[r2SCAN meta-GGA] monoclinic DySCl in P21/c, No. 14, T = 300 K: lattice thermal conductivity along the a axis within a single 100 nm grain = 1.4 W/(m K), lattice contribution to the thermal conductivity along b within one grain of size 100 nm = 2.2 W/(m K), κ_L ∥ c (within one 100 nm grain) = 2.5 W/(m K)